Computed values

1. CaHfPt₂Sn (I-4m2): PET-OMat-S (machine-learned potential) lowest optical phonon at the zone centre (negative if imaginary) 78.75 cm⁻¹
2. In₂S₃ (C2/m), (001) in-plane biaxial strain of +2%: PBEsol lowest optical phonon at the zone centre (negative if imaginary) 33.56 cm⁻¹
3. Cu₃Ga (I4/mmm): MACE-MPA-0 (machine-learned potential) lowest optical phonon at the zone centre (negative if imaginary) 128.9 cm⁻¹
4. V₅Mg (Cmmm), fixed V₅Al cell: PBEsol lowest optical phonon at the zone centre (negative if imaginary) 138.5 cm⁻¹